Calculated properties

Crystal  Space group  Method  Result
ordered MgS0.5Se0.5  P-4m2  PET-OMat-S (machine-learned potential)  κl,avg (300 K) 16.50 W m-1 K-1; κL perpendicular to c at room temperature 17.82 W m-1 K-1; lattice thermal conductivity in the c direction at room temperature 13.86 W m-1 K-1; isotropic average of the lattice thermal conductivity tensor at room temperature in the absence of isotopic disorder 17.44 W m-1 K-1
NaSbN2  R-3m  PBEsol  volume 12.6 Å3/atom